Computed values

## CIn3N3Zr (Pm-3m)
WC results
remark: doubtful: it includes the strain energy of another functional's geometry
E_mix (ref. In4CN3 and Zr4CN3, both Pm-3m): 55.33 meV atom⁻¹

## CIn2N3Zr2 (P4/mmm)
PET-OMat-S (machine-learned potential) results
remark: doubtful: the cell and its end members may not have kept one structure
E_mix (ref. In4CN3 and Zr4CN3, both Pm-3m): 82.31 meV atom⁻¹